First-principles data

C3 Ge1 Si4 (#121), -0.5% [110] uniaxial strain
functional: r²SCAN
V/N: 12.5 Å^3/atom

Ba1 H3 I1 Sr1 (#12), in the BaSrH3Br lattice
functional: HSE06
calculated minimum direct band gap: 3.062 eV

YAgTe2 (Pmm2)
functional: r²SCAN
density ρ: 6.447 g/cm^3
average nearest-neighbor distance ⟨d_NN⟩: 2.911 Å
lattice parameter a: 4.496 Å
unit-cell edge length b: 5.790 Å
c lattice constant: 4.472 Å
mean first-shell distance ⟨R⟩ for the Te site: 3.045 Å
experiment: YAgTe2 (trigonal, CuScS2 type, P3m1): density = 6.6 g/cm³ (X-ray)

CdGe2Cl6 (C2/m)
functional: r2SCAN+rVV10+SOC
calculated minimum direct band gap: 3.471 eV

Hf1 La2 N2 O4 Zr1 (#5)
functional: r2SCAN+D3(BJ)
frequency of the lowest Γ-point optical mode (negative values denote imaginary frequencies): 90.51 cm-1
relative permittivity ε_r (electronic contribution, averaged over directions): 5.914
static refractive index n(0) averaged over directions: 2.432

As1 F5 O1 Rb2 (#107)
functional: vdW-DF2
bulk modulus B: 21 GPa

FeNbO4 (Pnc2), on the lattice of ScNbO4
functional: MVS
total magnetic moment per atom: 0.83 μB/atom

MgHg3SeTe3 (R3m), -1.6% biaxial strain in the (0001) plane
functional: SOGGA
strain-induced change in total energy: 3.927 meV atom⁻¹
average in-plane normal stress (+ tensile, − compressive): -1.209 GPa

GeSiC (P3m1), -3% uniaxial strain along [0001]
functional: MACE-MPA-0 (machine-learned potential)
frequency of the lowest Γ-point optical mode (negative values denote imaginary frequencies): 86.44 cm-1

S4 Sn1 Y2 (#12)
functional: MACE-MPA-0 (machine-learned potential)
formation energy from the elements: -1.57 eV per atom

C2 Ge1 Mo4 Si1 (#187)
functional: TM
formation energy from the elements: -0.20 eV per atom

Hg1 Li1 Mg1 Sb1 (#216)
functional: PBEsol
V/N: 21.2 Å^3/atom